DFT results

| Compound | Symmetry | System | Functional | Remark | Calculated energy band gap [eV] |
|---|---|---|---|---|---|
| MnFe$_3$PtPd | Pmm2 | - | PBEsol+DMFT | - | 0.0 |
| BeZn$_2$CdSeTe$_3$ | Cm | - | HSE06 hybrid DFT | - | 1.8 |
| IrRh4Cu2 | Imm2 | - | GGA-PBEsol | - | 0.0 |
| Y$_2$Pd$_2$In | - | thin (100)-oriented layer, slab thickness of about 8 Å | HSE06 hybrid DFT | - | 0.0 |
| Cu2SnS2Se | Cmc21 | (110) surface, 5.8 Å film | r2SCAN+SOC | - | 0.8 |
| Cs$_4$CrTe$_4$(1 1 0) surface | I$\bar{4}$2m | film thickness 10.6 Å | HSE06 hybrid DFT | doubtful: the step to a band edge, which was taken from another method's bands, may not hold here | 1.2 |
| Mo$_2$RuNi(1 0 0) surface | I4/mmm | film thickness 5.7 Å | HSE06 hybrid DFT | - | 0.0 |
| U$_4$O$_8$BrCl$_3$ | - | nanosheet | GGA-PBEsol | doubtful: the gap is so narrow that the bands may be crossed or inverted | 0.0 |